First-principles data

Compound; Symmetry; System; Functional; Result
V0.375Ge0.625S; Pnma, orthorhombic; disordered solid solution; r2SCAN+rVV10; net spin magnetic moment per atom 0.00 μB/atom
In1.5Fe0.5O3; R-3c, rhombohedral; disordered solid solution; r2SCAN+U; net spin magnetic moment per atom 0.00 μB/atom
Cu2Cd0.25Co0.75SnS4; I-42m; random alloy; r2SCAN; "net spin magnetic moment per atom 0.00 μB/atom; relative volume deviation from Vegard's law -0.2 %"
Bi2Ge0.25Mn0.75Te4; R-3m; random alloy; r2SCAN+rVV10; "net spin magnetic moment per atom 0.00 μB/atom; relative volume deviation from Vegard's law -0.1 %"
Mn0.125Mg0.875Te; P63mc, hexagonal; disordered solid solution; r2SCAN+rVV10; net spin magnetic moment per atom 0.00 μB/atom
Cu2Cd0.25Fe0.75GeSe4; I-42m, tetragonal; disordered solid solution; r2SCAN; net spin magnetic moment per atom 0.00 μB/atom
Gd2Ti0.5Ru1.5O7; Fd-3m, cubic; disordered solid solution; r2SCAN; net spin magnetic moment per atom 0.00 μB/atom